With LDA, we obtain for polar orthorhombic (Pca21) HfO2 with Gd on 12.5% of the cation sites and F on 6.25% of the anion sites (stress-free, one quasi-random Hf28Gd4O60F4 cell, single domain, axis 1 the long one and 3 along the polarization as counted from fluorite) (remark: not checked against measurements) a second-order elastic constant C11 of 399 GPa, a second-order elastic constant C22 of 388 GPa, a second-order elastic constant C33 of 380 GPa, a second-order elastic constant C23 of 141 GPa, a second-order elastic constant C13 of 138 GPa and a second-order elastic constant C12 of 164 GPa.